According to r2SCAN+rVV10, tungsten diselenide (WSe$_{2}$) (space group P6$_{3}$/mmc) (2H structure) has a Bader charge of Se (on the site beside 3 W) of -0.57 e and a Bader charge of W (on the site beside 6 Se) of 1.14 e.